DFT results

Within r²SCAN, the (010) surface of NbCoB2 (Pnma) (6.3 Å film) is found to have a work function of 4.49 eV. Within optPBE-vdW, the (11-20) surface of BaPt3 (R-3m) (9.1 Å film) is found to have a work function of 4.06 eV. the (010) monoclinic HfNb$_2$Sn surface (#11) (7.2 Å thick film) was studied in r2SCAN+D3(BJ)+SOC, where its work function equals 3.87 eV. the (100) tetragonal PtZn$_3$ surface (#139) (3.8 Å thick film) was studied in AM05, where its work function equals 3.23 eV.